formula, case, theory, zero-point vibrational contribution to the activation energy out of the adsorbed precursor state [eV], ZPE(TS) − ZPE(separated reactants) [eV], zero-point correction to E_ads before reaction [eV], zero-point energy correction to the reaction energy from the separated reactants to the product [eV]
Si(110) surface with all other surface sites capped by H, "reaction SiH2Cl2(g) → SiH2Cl* + Cl* (dissociative adsorption) at two bonded surface atoms (bare Si and bare Si), cell cross-section 1.25 nm² parallel to the surface", r2SCAN+rVV10, 0.00, 0.01, 0.02, 0.03